DFT results

The reaction O-H* + MoO2Cl2 → O-MoO2Cl* + HCl at a full inhibitor layer of pyridine (bound by pyridine → pyridine*; 2.1 per nm²) on amorphous SiO2 surface bearing 4.1 OH groups per nm² (surface cell area 1.45 nm²) was studied in optB88-vdW//r2SCAN+rVV10 (remark: not checked against measurements; one patch of a glass that a learned potential made; the slab has a lower form), where its ΔE_TS (vs. separated reactants) equals -0.24 eV, its transition-state energy relative to the adsorbed state equals 0.93 eV, its ΔE, separated reactants → adsorbed products equals -0.30 eV and its reaction energy including product desorption, relative to the separated reactants equals -0.15 eV.